We ran r2SCAN on the Ti-on-Mo substitutional defect at a C11b MoSi2 (112)/[1-10] symmetric tilt boundary (areal solute density 4.89 atoms/nm²) and found that its shortest Ti–Si interatomic distance is 2.59 Å, its Bader charge of the Ti solute is 1.32 e and its Δδ_n (normal expansion, relative to clean GB) is 0.13 Å.
We ran r2SCAN on titanium disilicide (No. 70) (C54-type structure, setting with b < a < c, sheared along [01-1] on the (011) plane, remaining stresses relaxed to zero) (remark: past the first instability in r2SCAN) and found that its smallest titanium–silicon separation at maximum stress between atoms that were neighbours at zero strain is 2.46 Å, its maximum Ti–Si bond length at peak stress (bonds as defined in the unstrained crystal) is 3.09 Å, its min. Si-Si distance at max. stress (neighbors defined at zero strain) is 2.48 Å and its maximum Si-Si distance at maximum stress among pairs that are neighbors at zero strain is 3.07 Å.